First-principles data

gas-phase ligand exchange Ni(acac)2 + Al(CH3)3 → Ni(acac)(CH3) + Al(acac)(CH3)2, acac: acetylacetonate
functional: ωB97X-D3(BJ)
remark: a ground state's spin is unsure
entropy of the transition state of step 2 in the 2-step triplet path relative to the isolated reactants at 298 K and 1 bar: -226.6 J/(mol K)
ZPVE correction to ΔH‡ (triplet path, step 2 of 2, separated-reactant reference): 9.6 kJ/mol

aqueous-solution reaction H3PO4 + Mo(O)2(OH)(NHMo(O)2(OH)) ⇌ P(O)(OH)2(OMo(O)2(OH)) + Mo(O)2(OH)(NH2), read left to right, un-ionized molecules at 1 M in pure water, without explicit solvation
functional: DLPNO-CCSD(T)/CBS//B3LYP-D4 plus ωB97M-V/SMD solvation
remark: checked against only a few measurements
ΔG of reaction (25 °C): -65.5 kJ/mol

H-Si(110) surface with each top Si atom singly terminated, etch step (*Si)(*SiH)2SiI + I2(g) → (*SiH)2SiI2 + *SiI (I2 breaking the Si-Si back bond), simulation box with 1.25 nm² in-plane area
functional: r2SCAN+rVV10
remark: not checked against measurements; a ligand bridges two atoms, which the equation doesn't show; other bonds change too
relative energy of the product (separated reactants = 0): 0.62 eV

amorphous oxide of Ga and Zn in the atomic ratio 1:5, O atom (bonded to 4 Zn; 3.69 Å from the defect) at an O vacancy holding two H (charge +2; as one H on metal and a hydroxyl; the missing O was bonded to 1 Ga and 3 Zn; nearest metals Ga at 1.8 Å, Zn at 1.9 Å, Zn at 2.5 Å, Ga at 3.2 Å and Zn at 3.2 Å)
functional: HSE06 on r2SCAN geometries
remark: such values missed their lab check; a learned potential made the glass
nuclear quadrupole coupling constant C_Q of ¹⁷O: 2.53 MHz

hydrogen-terminated Si(001)-2×1 surface with an in-plane strain of −1.5%, neutral In atom on Si's site, simulation box cross-sectional area: 2.29 nm2
functional: RPBE//r2SCAN+rVV10
remark: r2SCAN+rVV10 missed its lab check
segregation energy from the ninth atomic layer to the top atomic layer (negative if favourable): -0.52 eV
E_seg from layer 9 to layer 2, negative if favourable: -0.23 eV
E_seg from layer 9 to layer 3 between dimer rows, negative if favourable: -0.41 eV
energy to move the atom from the ninth to the third atomic layer below a dimer row, negative if favourable: 0.07 eV
E_seg from layer 9 to layer 4 between dimer rows, negative if favourable: -0.28 eV
layer-9-to-layer-4 segregation energy at an under-row site, negative for favourable segregation: 0.24 eV

amorphous Al2O3 on the (-201) surface of β-Ga2O3, Al atom (bonded to 3 O at 1.79 to 1.93 Å; 1.7 Å from the defect's centre; 2.5 Å into the amorphous Al2O3 from the interface) at an O vacancy (charge 0; 1.9 Å into the amorphous Al2O3 from the interface) in a stack
functional: HSE06
remark: one small model of the interface; the glass has partly ordered
IAO-derived net atomic charge q(Al) in the ground state: 0.97 e

amorphous Ga-Zn oxide (Ga:Zn = 2:1), O atom (bonded to 2 Ga and 1 Zn at 1.82 to 1.97 Å) (the lower in coupling of 2 such), defect-free, quenched sample 8
functional: r2SCAN
remark: such values missed their lab check; a learned potential made the glass
nuclear quadrupole coupling constant C_Q of ¹⁷O: 5.15 MHz
asymmetry ηQ of the quadrupole coupling tensor: 0.84

the reaction HCHO* → HCO* + H* on Ru(0001) precovered with 1.9 (Cp) per nm², 1.59 nm² cell
functional: harmonic transition-state theory on RPBE//rev-vdW-DF2
remark: any barrier to entering the layer is left out; may be too fast, as any rise to the separated fragments isn't counted; a reactant or product has no intact minimum
log10 of the reactive sticking coefficient at 300 °C, neglecting site blocking by the layer: -0.4